Computed values

| Formula | System | Method | Remark | Deuterium kinetic isotope effect (kH/kD) for the backward reaction at 125 °C | Deuterium kinetic isotope effect (kH/kD) for the backward reaction at 400 °C |
|---|---|---|---|---|---|
| near-interface Si dangling-bond defect backed by one Si and two O in SiO₂ on Si(111) | 1.4 Å into the amorphous SiO2 from interface 1, total charge +1, reaction: Si-H + H in a bond of the channel → bare Si + H2 | r2SCAN + harmonic transition-state theory | one path at one site in one model; only H's modes are counted; no tunnelling; the same calculation in HSE06 missed its lab check | 3.6 | 2.6 |
| a Ge dangling bond (backed by two Ge and one Si) near the interface of SiO2 on relaxed Si0.25Ge0.75(001) | 0.5 Å into the Si0.25Ge0.75 from interface 2, total charge 0, reaction: Ge• + NH3 → Ge-NH2 + H | r2SCAN + harmonic transition-state theory | one path at one site in one model; the bonds that change differ from those named; the released atom ends up bonded, not free; only H's modes are counted; no tunnelling; not checked against measurements | 2.2 | 1.7 |